First-principles data

ZnTe(100) grown on cubic CuI(100), lattice match 2 was studied in r2SCAN+rVV10, where its work of separation equals 1.20 J/m², its shortest distance across equals 2.51 Å and its interface dipole equals -0.25 eV.

Within r2SCAN+rVV10 with HSE06 band edges, the Al(100)/CoO(100) contact (remark: this method failed a lab check: a barrier's change between two metals on one substrate) is found to have an electron barrier of 2.07 eV and a hole barrier of 1.54 eV.

the interface of β-Al0.25In0.25Ga1.5O3 with β-Al0.5In0.25Ga1.25O3, (010) orientation, at the in-plane lattice constant of β-Ga2O3 was studied in a dielectric-dependent hybrid + SOC, where its electron barrier from the first layer into the second equals 0.234 eV, its calculated first layer's gap equals 5.016 eV and its calculated second layer's gap equals 5.172 eV.

Pd(001) on TiO2(001) (anatase structure) was studied in r2SCAN+rVV10 with HSE06 band edges, where its electron barrier equals 0.65 eV. Experimentally, Pd on TiO2 has a Schottky barrier for electrons of 0.67 eV (initial value in air, before hydrogen exposure).